DFT results

The reaction OH* + aniline → NHPh* + H2O on La2O3(0001) (hexagonal, hydroxylated, 10.0 OH/nm²) (1.20 nm² cell) was studied in r2SCAN+rVV10 (remark: the slab has a lower form; the surface has many forms, and lower ones may exist), where its length of the La-N bond created by the reaction, measured in the product equals 2.80 Å.